Simulation summary

* thermal-mode ALD Ir on Ir(100) (precursor: Ir(CH$_{2}$CHCH$_{2}$)(CO)$_{3}$, co-reactant: O$_{3}$), doses: 10 Pa for 2 s then 100 Pa for 10 s, with 5 s purges: a mean-field microkinetic model on RPBE//rev-vdW-DF2 (worse than guessing on published processes) (remark: this model missed its lab check; the precursor already loosens a ligand as it lands; the model has no sink for the precursor's carbon, so any that stays limits growth; etching, with solid C favoured; that may be false, as this functional puts deposition too far uphill; etching may be this functional's error) net Ir growth per cycle at 100 °C -1500 atoms/nm²